First-principles data

Task: estimate the DFT-r2SCAN result for HfZr2NiPd3As4 [Pm].
Answer: per-atom electron population of the occupied Pd(4d) states 9.2, EF-referenced center of mass of the occupied Pd 4d partial DOS -3.76 eV, per-atom electron population of the occupied As(4s) states 1.5, EF-referenced center of mass of the occupied As 4s partial DOS -12.12 eV, per-atom electron population of the occupied As(4p) states 3.7 and EF-referenced center of mass of the occupied As 4p partial DOS -4.19 eV